Computed values

- ZnGeN2 (I-42d): PBEsol formation enthalpy -0.33 eV per atom
- AlBr2I (Cmcm): PBEsol formation enthalpy -0.91 eV per atom
- RbLiSe (P4/nmm): SCAN formation enthalpy -1.38 eV per atom
- Hg4SSe2Te (P-4m2): GAM formation enthalpy -0.02 eV per atom
- ZrWSn2Se8 (C2/m): PET-MAD-S 1.6 (machine-learned potential) formation enthalpy -0.66 eV per atom
- GaAlNAs (R3m): rev-vdW-DF2 (remark: doubtful: it includes the strain energy of another functional's geometry) formation enthalpy -0.34 eV per atom
- K2AgI2Br (Immm): PET-OMat-S (machine-learned potential) formation enthalpy -1.21 eV per atom
- Ru3Cu2Al5 (P2/m): HSE06 formation enthalpy -0.73 eV per atom
- Ti2SiN (R-3m): PBEsol formation enthalpy -1.26 eV per atom
- In2GeS (I-42d): HSE06 formation enthalpy -0.29 eV per atom
- LaAl2Si2 (P-3m1): LDA formation enthalpy -0.43 eV per atom
- BaCaZnTe3 (Cmcm): PBEsol+D3(BJ) (remark: doubtful: it includes the strain energy of another functional's geometry) formation enthalpy -1.23 eV per atom
- V2Ru (P4/mmm): GAM formation enthalpy -0.26 eV per atom
- chalcopyrite AgGaS2: PBEsol formation enthalpy -0.53 eV per atom [experiment: formation enthalpy -302.8 kJ/mol, or -0.7846 eV/atom (298 K, EMF)]
- YZrN2 (R-3m): r²SCAN formation enthalpy -1.99 eV per atom
- Lu2Te3 (P21/m): r²SCAN formation enthalpy -1.54 eV per atom
- InAlBSb3 (P3m1): PBEsol formation enthalpy 0.28 eV per atom
- TiTaPtAl5 (P4/mmm): PBEsol formation enthalpy -0.39 eV per atom
- Ge2TeSe4S2 (C2): r²SCAN+rVV10 formation enthalpy -0.14 eV per atom
- NaAu2Cl3 (I4/mmm): r²SCAN+D3(BJ) formation enthalpy -0.66 eV per atom
- ordered Zn0.75Cd0.25Sn2 (Pm-3m): HSE06 formation enthalpy 0.14 eV per atom
- YSI (R-3m): rev-vdW-DF2 formation enthalpy -2.06 eV per atom
- Nb4InB2P (P-6m2): HSE06 formation enthalpy -0.77 eV per atom
- Ag2CuSbSe4 (I-42m): r²SCAN formation enthalpy -0.16 eV per atom
- In2Ga4AlN7 (Imm2): BEEF-vdW (remark: doubtful: it includes the strain energy of another functional's geometry) formation enthalpy -0.36 eV per atom
- InBiS2 (R3m): HSE06 (remark: doubtful: it includes the strain energy of another functional's geometry) formation enthalpy -0.31 eV per atom
- B5N4P (Imm2): PET-OMAD-S (machine-learned potential) formation enthalpy -0.87 eV per atom
- HfW2S6 (P-31m): vdW-DF-C09 formation enthalpy -1.07 eV per atom
- L21 ScCu2Al: r²SCAN+SOC formation enthalpy -0.45 eV per atom
- LiLaCoAl2 (P4/mmm): LDA formation enthalpy -0.30 eV per atom
- ScGa2AlN4 (I-4): RPA@r²SCAN formation enthalpy -1.07 eV per atom
- RuCuAl6 (Cmmm): PET-OMAD-S (machine-learned potential) formation enthalpy -0.21 eV per atom